DFT results

[r²SCAN with independent particles and HSE06's gap, at long wavelengths] Cd2TiNbO6 in R-3: zero-frequency birefringence at the independent-particle level = 0.035, long-wavelength refractive index (IPA) = 2.15
[r²SCAN with independent particles and HSE06's gap, at long wavelengths] Lu2Cu4O5 in P21/m: zero-frequency birefringence at the independent-particle level = 0.073, long-wavelength refractive index (IPA) = 2.22
[r²SCAN+rVV10 with independent particles and HSE06's gap, at long wavelengths] Cd₂AsI in P4̄m2: zero-frequency birefringence at the independent-particle level = 0.131, long-wavelength refractive index (IPA) = 2.64
[r²SCAN with independent particles and HSE06's gap, at long wavelengths] FrH in P63/mmc: zero-frequency birefringence at the independent-particle level = 0.010, long-wavelength refractive index (IPA) = 1.66
[r²SCAN+U with independent particles and r²SCAN+U's gap, at long wavelengths] Ti₂O₃ in Ibca: zero-frequency birefringence at the independent-particle level = 0.100, long-wavelength refractive index (IPA) = 2.49
[r²SCAN with independent particles and HSE06's gap, at long wavelengths] ZnAl₂Se₃ in P3m1: zero-frequency birefringence at the independent-particle level = 0.113, long-wavelength refractive index (IPA) = 2.58
[r²SCAN+rVV10 with independent particles and HSE06's gap, at long wavelengths] Zn₂SnSeSCl₄ in Pcca: zero-frequency birefringence at the independent-particle level = 0.020, long-wavelength refractive index (IPA) = 2.04
[r²SCAN with independent particles and G0W0's gap, at long wavelengths] Hf₃O₃N₂ in R3̄m: zero-frequency birefringence at the independent-particle level = 0.073, long-wavelength refractive index (IPA) = 2.41
[r²SCAN+U with independent particles and r²SCAN+U's gap, at long wavelengths] MgTiVO4 in P4122: zero-frequency birefringence at the independent-particle level = 0.022, long-wavelength refractive index (IPA) = 2.63
[r²SCAN with independent particles and HSE06's gap, at long wavelengths] KUS3 in P63/mmc: zero-frequency birefringence at the independent-particle level = 0.254, long-wavelength refractive index (IPA) = 2.46
[r²SCAN+rVV10 with independent particles and HSE06's gap, at long wavelengths] LiVS₂ in P6₃/mmc: zero-frequency birefringence at the independent-particle level = 0.985, long-wavelength refractive index (IPA) = 3.25
[r²SCAN+U with independent particles and r²SCAN+U's gap, at long wavelengths] orthorhombic LaTiO3 in Pnma: zero-frequency birefringence at the independent-particle level = 0.149, long-wavelength refractive index (IPA) = 2.47
[r²SCAN with independent particles and HSE06's gap, at long wavelengths] Ca₃Al₂TiSi₃O₁₃F₂ in P1̄: zero-frequency birefringence at the independent-particle level = 0.056, long-wavelength refractive index (IPA) = 1.74
[r²SCAN with independent particles and HSE06's gap, at long wavelengths] In₂TaNbO₆ in R3: zero-frequency birefringence at the independent-particle level = 0.040, long-wavelength refractive index (IPA) = 2.18
[r²SCAN+U+rVV10 with independent particles and r²SCAN+U+rVV10's gap, at long wavelengths] TmCuO3 in Pnma: zero-frequency birefringence at the independent-particle level = 0.228, long-wavelength refractive index (IPA) = 3.27
[r²SCAN+U with independent particles and r²SCAN+U's gap, at long wavelengths] ZrTiV₂O₆ in R3: zero-frequency birefringence at the independent-particle level = 0.073, long-wavelength refractive index (IPA) = 2.72